First-principles data

| formula | symmetry | method | density of states within about 0.2 eV of the Fermi level [states/eV per atom] | shear modulus (Hill average) [GPa] | Young's modulus (Hill average) [GPa] | elastic constant C11 [GPa] | elastic constant C12 [GPa] | elastic constant C13 [GPa] |
|---|---|---|---|---|---|---|---|---|
| rhombohedral Cu₃InSnSe₂ | R-3m | GGA-PBEsol | 0.465 | 21.29 | 56.58 | 73.26 | 41.54 | 38.27 |